Simulation summary

SnPt3Se8 in P-3m1 by LDA => average DOS within approximately ±0.4 eV of the Fermi level 0.205 states/eV per atom
RuCrSb2 in Pmc21, moments aligned in the same direction by WC => average DOS within approximately ±0.4 eV of the Fermi level 0.619 states/eV per atom, spin polarisation in the vicinity of the Fermi level 0.77 %, maximum site-projected spin moment 2.605 μ_B
Ga5AlN2As4 in Cm, under uniaxial strain of +3% in the [001] direction, other dimensions fixed by HSE06 => average DOS within approximately ±0.4 eV of the Fermi level 0.020 states/eV per atom
Ti2Ag in Cmcm by optB86b-vdW => average DOS within approximately ±0.4 eV of the Fermi level 1.374 states/eV per atom, spin polarisation in the vicinity of the Fermi level 1.51 %, maximum site-projected spin moment 0.211 μ_B
ordered RuSi1.5Ge0.5 in Pn-3m by MS-PBEl => average DOS within approximately ±0.4 eV of the Fermi level 0.642 states/eV per atom
Ni12AlSi3 in P4/mmm, +4.5% uniaxial strain along [001], other dimensions held by PBEsol => average DOS within approximately ±0.4 eV of the Fermi level 0.864 states/eV per atom, strain energy 20.43 meV atom⁻¹, uniaxial stress σ (positive in tension) 13.41 GPa
VNiBi in P63/mmc by HSE06 (remark: not the ground state) => average DOS within approximately ±0.4 eV of the Fermi level 0.398 states/eV per atom, spin polarisation in the vicinity of the Fermi level 10.17 %, maximum site-projected spin moment 2.561 μ_B
In5AuSb6 in C222, on the lattice of In5GaSb6 by r²SCAN => average DOS within approximately ±0.4 eV of the Fermi level 0.384 states/eV per atom